First-principles data

Task: estimate the r2SCAN+rVV10 result for amorphous Si21Sb13Te66 (remark: a learned potential made the glass).
Answer: phonon heat capacity C$_{v}$(100 K) in the harmonic approximation 0.171 J g⁻¹ K⁻¹, phonon heat capacity C$_{v}$(150 K) in the harmonic approximation 0.196 J g⁻¹ K⁻¹, phonon heat capacity C$_{v}$(200 K) in the harmonic approximation 0.210 J g⁻¹ K⁻¹, phonon heat capacity C$_{v}$(250 K) in the harmonic approximation 0.218 J g⁻¹ K⁻¹, phonon heat capacity C$_{v}$(300 K) in the harmonic approximation 0.222 J g⁻¹ K⁻¹ and phonon heat capacity C$_{v}$(400 K) in the harmonic approximation 0.228 J g⁻¹ K⁻¹

Task: estimate the r2SCAN+rVV10 result for amorphous Si$_{58}$H$_{42}$ (1.881 g/cc) (remark: a learned potential made the glass).
Answer: phonon heat capacity C$_{v}$(500 K) in the harmonic approximation 1.13 J g⁻¹ K⁻¹ and phonon heat capacity C$_{v}$(600 K) in the harmonic approximation 1.19 J g⁻¹ K⁻¹

Task: estimate the r2SCAN+rVV10 result for amorphous Hf$_{0.61}$Ba$_{0.39}$O$_{0.739}$N$_{0.581}$ (remark: a learned potential made the glass).
Answer: phonon heat capacity C$_{v}$(500 K) in the harmonic approximation 0.290 J g⁻¹ K⁻¹ and phonon heat capacity C$_{v}$(600 K) in the harmonic approximation 0.298 J g⁻¹ K⁻¹

Task: estimate the r2SCAN+rVV10 result for amorphous 61.3SiO$_{2}$-22.7Al$_{2}$O$_{3}$-16MgO (mol%) (remark: a learned potential made the glass).
Answer: phonon heat capacity C$_{v}$(500 K) in the harmonic approximation 0.998 J g⁻¹ K⁻¹ and phonon heat capacity C$_{v}$(600 K) in the harmonic approximation 1.06 J g⁻¹ K⁻¹

Task: estimate the r2SCAN+rVV10 result for amorphous 58.7Ta$_{2}$O$_{5}$-41.3ZrO$_{2}$ (mol%) (remark: a learned potential made the glass).
Answer: phonon heat capacity C$_{v}$(500 K) in the harmonic approximation 0.379 J g⁻¹ K⁻¹ and phonon heat capacity C$_{v}$(600 K) in the harmonic approximation 0.393 J g⁻¹ K⁻¹

Q: What does r2SCAN+rVV10 give for amorphous Si$_{76}$H$_{24}$ (2.329 g/cc) (remark: a learned potential made the glass)?
A: The phonon heat capacity C$_{v}$(100 K) in the harmonic approximation is 0.308 J g⁻¹ K⁻¹, the phonon heat capacity C$_{v}$(150 K) in the harmonic approximation is 0.476 J g⁻¹ K⁻¹, the phonon heat capacity C$_{v}$(200 K) in the harmonic approximation is 0.615 J g⁻¹ K⁻¹, the phonon heat capacity C$_{v}$(250 K) in the harmonic approximation is 0.720 J g⁻¹ K⁻¹, the phonon heat capacity C$_{v}$(300 K) in the harmonic approximation is 0.797 J g⁻¹ K⁻¹ and the phonon heat capacity C$_{v}$(400 K) in the harmonic approximation is 0.895 J g⁻¹ K⁻¹.

Q: What does r²SCAN give for Co$_{42}$Fe$_{39}$B$_{10}$P$_{9}$ glass (remark: a learned potential made the glass)?
A: The phonon heat capacity C$_{v}$(500 K) in the harmonic approximation is 0.473 J g⁻¹ K⁻¹ and the phonon heat capacity C$_{v}$(600 K) in the harmonic approximation is 0.480 J g⁻¹ K⁻¹.

Q: What does r2SCAN+rVV10 give for Si–Zr–Ca–O–N glass (28.1 at.% Si, 7.7 at.% Zr, 2.7 at.% Ca, 35.6 at.% O and 25.8 at.% N) (remark: a learned potential made the glass)?
A: The phonon heat capacity C$_{v}$(500 K) in the harmonic approximation is 0.792 J g⁻¹ K⁻¹ and the phonon heat capacity C$_{v}$(600 K) in the harmonic approximation is 0.840 J g⁻¹ K⁻¹.

Q: What does r2SCAN+rVV10 give for amorphous 44.9Al$_{2}$O$_{3}$-55.1HfO$_{2}$ (mol%) (remark: a learned potential made the glass)?
A: The phonon heat capacity C$_{v}$(100 K) in the harmonic approximation is 0.141 J g⁻¹ K⁻¹, the phonon heat capacity C$_{v}$(150 K) in the harmonic approximation is 0.230 J g⁻¹ K⁻¹, the phonon heat capacity C$_{v}$(200 K) in the harmonic approximation is 0.306 J g⁻¹ K⁻¹, the phonon heat capacity C$_{v}$(250 K) in the harmonic approximation is 0.368 J g⁻¹ K⁻¹, the phonon heat capacity C$_{v}$(300 K) in the harmonic approximation is 0.415 J g⁻¹ K⁻¹ and the phonon heat capacity C$_{v}$(400 K) in the harmonic approximation is 0.478 J g⁻¹ K⁻¹.

Q: What does r²SCAN give for Co$_{44}$Fe$_{33}$B$_{23}$ glass (remark: a learned potential made the glass)?
A: The phonon heat capacity C$_{v}$(500 K) in the harmonic approximation is 0.502 J g⁻¹ K⁻¹ and the phonon heat capacity C$_{v}$(600 K) in the harmonic approximation is 0.511 J g⁻¹ K⁻¹.

Q: What does r2SCAN+rVV10 give for amorphous Si84Ca9B7 oxide (remark: a learned potential made the glass)?
A: The phonon heat capacity C$_{v}$(500 K) in the harmonic approximation is 0.968 J g⁻¹ K⁻¹ and the phonon heat capacity C$_{v}$(600 K) in the harmonic approximation is 1.03 J g⁻¹ K⁻¹.

Task: estimate the r2SCAN+rVV10 result for amorphous B$_{0.54}$Al$_{0.28}$Mg$_{0.13}$Si$_{0.05}$O$_{0.973}$N$_{0.324}$ (remark: a learned potential made the glass).
Answer: phonon heat capacity C$_{v}$(100 K) in the harmonic approximation 0.268 J g⁻¹ K⁻¹, phonon heat capacity C$_{v}$(150 K) in the harmonic approximation 0.442 J g⁻¹ K⁻¹, phonon heat capacity C$_{v}$(200 K) in the harmonic approximation 0.597 J g⁻¹ K⁻¹, phonon heat capacity C$_{v}$(250 K) in the harmonic approximation 0.730 J g⁻¹ K⁻¹, phonon heat capacity C$_{v}$(300 K) in the harmonic approximation 0.843 J g⁻¹ K⁻¹ and phonon heat capacity C$_{v}$(400 K) in the harmonic approximation 1.02 J g⁻¹ K⁻¹

Q: What does r2SCAN+rVV10 give for amorphous Zr67Ge5Te28 oxide (remark: a learned potential made the glass)?
A: The phonon heat capacity C$_{v}$(100 K) in the harmonic approximation is 0.181 J g⁻¹ K⁻¹, the phonon heat capacity C$_{v}$(150 K) in the harmonic approximation is 0.272 J g⁻¹ K⁻¹, the phonon heat capacity C$_{v}$(200 K) in the harmonic approximation is 0.342 J g⁻¹ K⁻¹, the phonon heat capacity C$_{v}$(250 K) in the harmonic approximation is 0.394 J g⁻¹ K⁻¹, the phonon heat capacity C$_{v}$(300 K) in the harmonic approximation is 0.431 J g⁻¹ K⁻¹ and the phonon heat capacity C$_{v}$(400 K) in the harmonic approximation is 0.479 J g⁻¹ K⁻¹.

Q: What does r2SCAN+rVV10 give for amorphous 28.1Al$_{2}$O$_{3}$-51.9SnO$_{2}$-20In$_{2}$O$_{3}$ (mol%) (remark: a learned potential made the glass)?
A: The phonon heat capacity C$_{v}$(500 K) in the harmonic approximation is 0.532 J g⁻¹ K⁻¹ and the phonon heat capacity C$_{v}$(600 K) in the harmonic approximation is 0.553 J g⁻¹ K⁻¹.

Task: estimate the r2SCAN+rVV10 result for amorphous 63.5SiO$_{2}$-26TiO$_{2}$-4.2Al$_{2}$O$_{3}$-6.2ZrO$_{2}$ (mol%) (remark: a learned potential made the glass).
Answer: phonon heat capacity C$_{v}$(500 K) in the harmonic approximation 0.881 J g⁻¹ K⁻¹ and phonon heat capacity C$_{v}$(600 K) in the harmonic approximation 0.932 J g⁻¹ K⁻¹

Q: What does r2SCAN+rVV10 give for amorphous Sb34Ge6Se60 (remark: a learned potential made the glass)?
A: The phonon heat capacity C$_{v}$(500 K) in the harmonic approximation is 0.264 J g⁻¹ K⁻¹ and the phonon heat capacity C$_{v}$(600 K) in the harmonic approximation is 0.265 J g⁻¹ K⁻¹.